Computed values

Task: estimate the optB88-vdW//rev-vdW-DF2 result for the reaction Ni(iPr-dad)2(g) + Al(CH3)3(g) → NiAl(s) + 4 CH3CH(CH3)NCH2(g) + 2/3 CH3CCH(g) + 1/2 C2H4(g) + 1/6 H2(g) (iPr-dad: 1,4-diisopropyl-1,4-diazabutadiene) (remark: this method missed its lab check, putting depositions too far uphill).
Answer: electronic contribution to the reaction energy 2.26 eV, free energy of reaction, ΔGr, at 200 °C and a partial pressure of 1 bar for each gas -0.59 eV, free energy of reaction, ΔGr, at 300 °C and a partial pressure of 1 bar for each gas -1.14 eV and free energy of reaction, ΔGr, at 400 °C and a partial pressure of 1 bar for each gas -1.68 eV

Q: What does HSE06 ΔSCF on r2SCAN+rVV10 geometries give for a C atom (in C3H9Si; bonded to 3 H and Si; one of 3 alike) of reacted SiMe3Cl (split into C3H9Si (on O) and Cl (on Al)) on hydroxylated α-Al2O3(1-102), with 4.1 terminal OH and 4.1 bridging OH per nm² (coverage 0.82 per nm²) (remark: its lab check passed, but had no case like this; other products may be lower)?
A: The EB(C 1s) (adsorbate-free surface E_vac = 0, calibrated to one experimental line) is 289.50 eV.